First-principles data

GGA-PBEsol predicts that LiLa2SbO6 (R-3) has a formation energy of -2.7 eV/atom.

r2SCAN meta-GGA gives RhNbO4 (I41md) a formation energy of -2.1 eV/atom.

r2SCAN meta-GGA predicts that orthorhombic RhCuGaAl (Cmme, no. 67) has a formation energy of -0.6 eV/atom.

GGA-PBEsol predicts that tetragonal TaIr2Zn (I4/mmm, no. 139) has a formation energy of -0.5 eV/atom.